Calculated properties

InGa3Al2P6 (space group Pmm2)
functional: DFT (LDA)
ΔHf: -0.42 eV/atom

CsPbIrH6 (space group P3m1)
functional: RPA@r2SCAN
ΔHf: -0.10 eV/atom

YHfPt4Al2 (space group P-6m2)
functional: DFT-PBEsol
ΔHf: -1.14 eV/atom

K2CdBr3Cl (space group #8)
functional: LAK
remark: doubtful: it includes the strain energy of another functional's geometry
ΔHf: -1.80 eV/atom

Ca2LaS3 (space group P-3m1)
functional: DFT-r2SCAN
ΔHf: -2.43 eV/atom

ZrSn (space group P4/mmm)
functional: BEEF-vdW
ΔHf: -0.37 eV/atom

TaV3 (space group #225)
functional: RPA@r2SCAN
ΔHf: 0.03 eV/atom

Mg6Te5S (space group Pm)
functional: DFT-PBEsol
ΔHf: -0.90 eV/atom